{"formula": "*Al(CH₃CH(CH₂)CH₃)3F + *RuF₄ → *Al(CH₃CH(CH₂)CH₃)2F + *Ru(CH₃CH(CH₂)CH₃)F₄ over RuAl(110) (Al/Ru-terminated)", "xc": "optB88-vdW//rev-vdW-DF2", "remark": "this method puts whole depositions too far uphill", "reaction energy (each species adsorbed separately) [eV]": -0.42}
{"formula": "Bi adatom on Ru(0001)", "xc": "DFT-PBEsol", "remark": "the same calculation in r2SCAN+rVV10 missed its lab check on metal adatoms", "adsorption energy from the free atom (negative if bound) [eV]": -4.575}
{"formula": "tellurobismuthite (Bi₂Te₃)", "case": "iron replacing bismuth (Fe_Bi)", "xc": "DFT-HSE06", "distance from the Fe atom to its nearest neighbour, Te (charge 0) [Å]": 2.86, "displacement of the Fe atom from the lattice site (charge 0) [Å]": 0.30, "distance from the Fe atom to its nearest neighbour, Te (charge -1) [Å]": 2.86, "displacement of the Fe atom from the lattice site (charge -1) [Å]": 0.13}
{"formula": "the reaction Al(CH3)3* → Al(CH3)2* + CH3* on Al/Ni-terminated NiAl(110) precovered with 3.0 Me-amd per nm²", "case": "1.64 nm² cell, Me-amd: N,N'-dimethylacetamidinate", "xc": "r²SCAN+rVV10//rev-vdW-DF2", "remark": "the same calculation in rev-vdW-DF2 missed its lab check on clean surfaces' barriers; the saddle has no imaginary mode on a rigid slab", "activation barrier from the adsorbed reactant [eV]": 0.76, "reverse activation barrier from the separately adsorbed products [eV]": 1.23, "energy of the transition state relative to the gas-phase reactant [eV]": 0.25}
{"formula": "(100) LiF surface", "case": "ligand transfer F* + In(CH3)3 → CH3* + InF(CH3)2, which hands CH3 to a top Li atom (originally bonded to 5 F), simulation cell with a 1.18 nm² cross-section parallel to the surface", "xc": "rev-vdW-DF2//r²SCAN+rVV10", "remark": "r2SCAN+rVV10 missed its lab check on barriers; no saddle was found; the ligand ends on another atom", "activation barrier (from the adsorbed state) [eV]": 2.80}
{"formula": "HfO₂(001) (monoclinic phase, bare surface)", "case": "etch step *HfCl + HCl(g) → *HfCl-Cl + H (on 1 O), where Cl is shared with Hf (HCl splitting its H-Cl bond; once the site has reacted with 1 HCl), simulation cell with a 1.06 nm² cross-section parallel to the surface", "xc": "r²SCAN+rVV10", "remark": "the surface is metastable, as it has a lower form", "zero-point correction to the activation barrier (from the adsorbed state) [eV]": -0.04, "zero-point correction to the transition-state energy (relative to the separated reactants) [eV]": 0.01, "zero-point correction to the adsorption energy before reaction [eV]": 0.05, "zero-point correction to the reaction energy (from the separated reactants to the product) [eV]": 0.15}
{"formula": "abstraction Nb(CH₃O)₅(g) + O(g) → Nb(CH₃O)₄(HCHO)(g) + OH(g)", "xc": "ωB97X-D3(BJ)", "activation entropy at 298 K and 1 bar (from separated reactants, triplet path) [J/(mol K)]": -144.1, "zero-point contribution to the activation enthalpy (from separated reactants, triplet path) [kJ/mol]": -7.5}
{"formula": "elementary step cyclo[CCCH₂CHCHCHCHCH₂]* → cyclo[CCCH₂CHCHCHCHCH]* + H* on the Al/Cu-terminated θ-CuAl₂(101) surface", "xc": "harmonic transition-state theory on rev-vdW-DF2", "remark": "this method missed its lab check on barriers", "log10 of the forward rate constant in s⁻¹ (200 °C)": 3.6, "log10 of the forward rate constant in s⁻¹ (300 °C)": 5.4, "log10 of the forward rate constant in s⁻¹ (400 °C)": 6.7, "log10 of the backward rate constant in s⁻¹ (300 °C, per site at unit coverages)": 2.2}
{"formula": "hydrogenated amorphous silicon, with 10% H (modelled as H12Si108)", "case": "reaction Si-Si + HBr → Si-Br + H-Si of one molecule with one Si-Si bond, at the bond with the lowest transition state found", "xc": "r²SCAN on r²SCAN+rVV10 geometries", "remark": "barely checked against measurements; a learned potential made the glass; probably about 0.2 eV too low, to judge by coupled cluster on molecules; the molecule may have easier ways to react; the attacked bond doesn't fully break", "activation barrier (from the molecule's lowest state beside the bond) [eV]": 0.30}
{"formula": "OH-terminated α-Al₂O₃(0001) with a bridging-OH coverage of 15.3 per nm²", "case": "reaction O-H* + Ni(iPr-amd)2 → O-Ni(iPr-amd)* + HiPr-amd (first ligand exchange; iPr-amd = N,N'-diisopropylacetamidinato), cell cross-section 1.37 nm² parallel to the surface", "xc": "r²SCAN+rVV10", "remark": "crowded by its periodic images", "Bader charge of the reacting O atom at the transition state [e]": -1.56, "Bader charge of the reacting H atom at the transition state [e]": 0.57, "Bader charge of the reacting Ni atom at the transition state [e]": 1.23}
{"formula": "bulk diffusion of Th in Ir", "xc": "DFT-PBEsol", "remark": "the same calculation in r2SCAN missed its lab check", "migration barrier of the pair of substitutional Th and a vacancy on Ir sites [eV]": 2.65}
{"formula": "ordered Ga₀.₇₅Al₀.₂₅P", "sg": "P-43m, cubic", "case": "gold replacing aluminum (Au_Al), chemically ordered alloy, elemental reservoirs (Δμ_i = 0 for all species)", "xc": "DFT-HSE06", "remark": "not checked against measurements", "formation energy with Fermi level in mid gap [eV]": 2.87, "most stable charge with Fermi level in mid gap [e]": -1, "formation energy with Fermi level at valence band top (charge +1) [eV]": 3.03, "formation energy with Fermi level at valence band top (charge 0) [eV]": 3.24, "formation energy with Fermi level at valence band top (charge -1) [eV]": 4.01, "formation energy with Fermi level at valence band top (charge -2) [eV]": 5.17}